Simulation summary

Y₁₆Bi₁₅WO₄₈ in R3 was studied in r2SCAN meta-GGA, where its ρ_calc equals 7.39 g/cm^3, its energy above the convex hull of competing phases equals 133 meV atom⁻¹ and its cohesive energy per atom equals 5.57 eV atom⁻¹. Within r²SCAN+rVV10, Sr₈Sb₅Cl in I4̄ is found to have a ρ_calc of 4.60 g/cm^3, an energy above the convex hull of competing phases of 34 meV atom⁻¹ and a cohesive energy per atom of 3.66 eV atom⁻¹. Within r2SCAN meta-GGA, Mn₉Co₈CdAl₁₈ in C2/m is found to have a ρ_calc of 5.59 g/cm^3, an energy above the convex hull of competing phases of 71 meV atom⁻¹, a cohesive energy per atom of 4.02 eV atom⁻¹ and a DOS(E_F) of 0.38 per eV per atom. Y₂RhSi in Amm2 was studied in r2SCAN meta-GGA, where its ρ_calc equals 5.85 g/cm^3, its energy above the convex hull of competing phases equals 31 meV atom⁻¹, its cohesive energy per atom equals 5.48 eV atom⁻¹ and its DOS(E_F) equals 0.59 per eV per atom. Within HSE06 hybrid DFT, Na₇Sr₈Mn₈PdH₄₈ in P1 is found to have a ρ_calc of 2.94 g/cm^3 and an energy above the convex hull of competing phases of 36 meV atom⁻¹. Y₂MgCu₂ in P4/mbm was studied in r2SCAN meta-GGA, where its ρ_calc equals 5.07 g/cm^3, its energy above the convex hull of competing phases equals -12 meV atom⁻¹, its cohesive energy per atom equals 3.79 eV atom⁻¹ and its DOS(E_F) equals 1.08 per eV per atom. Ti2SnO6 in Pbcn (no spin) was studied in r2SCAN meta-GGA, where its ρ_calc equals 5.33 g/cm^3 and its cohesive energy per atom equals 6.12 eV atom⁻¹. Within vdW-DF3-opt2, MgBe₂Te₃ in Cc is found to have a ρ_calc of 4.57 g/cm^3 and an energy above the convex hull of competing phases of 43 meV atom⁻¹. Within r2SCAN meta-GGA, Ag₂TiO₃ in C2/c is found to have a ρ_calc of 6.48 g/cm^3, an energy above the convex hull of competing phases of 9 meV atom⁻¹ and a cohesive energy per atom of 4.88 eV atom⁻¹. A15 V₃Si in Pm3̄n was studied in r2SCAN meta-GGA, where its ρ_calc equals 5.87 g/cm^3, its energy above the convex hull of competing phases equals -38 meV atom⁻¹, its cohesive energy per atom equals 5.18 eV atom⁻¹ and its DOS(E_F) equals 1.21 per eV per atom. In experiments on it, the density is 5.74 g/cm³ (cubic, theoretical density). Within r2SCAN meta-GGA, BaY₄Si₅O₁₇ in P2₁/m is found to have a ρ_calc of 4.16 g/cm^3, an energy above the convex hull of competing phases of 0 meV atom⁻¹ and a cohesive energy per atom of 6.81 eV atom⁻¹. Within r²SCAN+rVV10, CrOBr in Pmmn is found to have a ρ_calc of 4.73 g/cm^3, an energy above the convex hull of competing phases of 63 meV atom⁻¹ and a cohesive energy per atom of 4.49 eV atom⁻¹. FePdSb₆ in C2/m was studied in r2SCAN meta-GGA, where its ρ_calc equals 7.51 g/cm^3, its energy above the convex hull of competing phases equals -9 meV atom⁻¹, its cohesive energy per atom equals 3.14 eV atom⁻¹ and its DOS(E_F) equals 0.00 per eV per atom. Ag₂₄FeSb₇O₃₂ in P1 was studied in r2SCAN meta-GGA, where its ρ_calc equals 7.58 g/cm^3, its energy above the convex hull of competing phases equals 9 meV atom⁻¹ and its cohesive energy per atom equals 3.60 eV atom⁻¹. Within r²SCAN+rVV10, TlNb₁₂Te₁₆ in P3̄ is found to have a ρ_calc of 7.63 g/cm^3, an energy above the convex hull of competing phases of -1 meV atom⁻¹, a cohesive energy per atom of 4.82 eV atom⁻¹ and a DOS(E_F) of 0.41 per eV per atom. Within r2SCAN meta-GGA, CaPdSn in Pnma is found to have a ρ_calc of 6.48 g/cm^3, an energy above the convex hull of competing phases of -43 meV atom⁻¹, a cohesive energy per atom of 3.98 eV atom⁻¹ and a DOS(E_F) of 0.38 per eV per atom. Within r²SCAN+rVV10, BaIn₂Al₂ in I4/mmm is found to have a ρ_calc of 5.32 g/cm^3, an energy above the convex hull of competing phases of 4 meV atom⁻¹, a cohesive energy per atom of 3.40 eV atom⁻¹ and a DOS(E_F) of 0.20 per eV per atom. Within r2SCAN meta-GGA, Pd4Ge in Cmmm is found to have a ρ_calc of 10.47 g/cm^3, an energy above the convex hull of competing phases of 29 meV atom⁻¹, a cohesive energy per atom of 4.39 eV atom⁻¹ and a DOS(E_F) of 0.38 per eV per atom. Within r2SCAN meta-GGA, Y₂SiTe in I4₁/amd is found to have a ρ_calc of 5.03 g/cm^3, an energy above the convex hull of competing phases of 61 meV atom⁻¹, a cohesive energy per atom of 5.04 eV atom⁻¹ and a DOS(E_F) of 0.12 per eV per atom. Within r2SCAN meta-GGA, ordered Mg₀.₂₅Cd₀.₂₅Zn₀.₅O in I4̄2m is found to have a ρ_calc of 5.39 g/cm^3, an energy above the convex hull of competing phases of 72 meV atom⁻¹ and a cohesive energy per atom of 3.94 eV atom⁻¹. Within r2SCAN meta-GGA, Pt₇Cd in Fm3̄m is found to have a ρ_calc of 19.65 g/cm^3, an energy above the convex hull of competing phases of -15 meV atom⁻¹, a cohesive energy per atom of 5.25 eV atom⁻¹ and a DOS(E_F) of 1.22 per eV per atom. Within r2SCAN meta-GGA, Sc₅Ir₃ in P6₃/mcm is found to have a ρ_calc of 8.72 g/cm^3, an energy above the convex hull of competing phases of 42 meV atom⁻¹, a cohesive energy per atom of 6.07 eV atom⁻¹ and a DOS(E_F) of 0.66 per eV per atom. Within HSE06 hybrid DFT, AgZn₂InPo₄ in I4̄ (without spin polarization) is found to have a ρ_calc of 7.14 g/cm^3. MgGe₆₄ in P4̄3m was studied in r²SCAN+rVV10, where its ρ_calc equals 5.27 g/cm^3, its energy above the convex hull of competing phases equals 43 meV atom⁻¹, its cohesive energy per atom equals 3.99 eV atom⁻¹ and its DOS(E_F) equals 0.18 per eV per atom.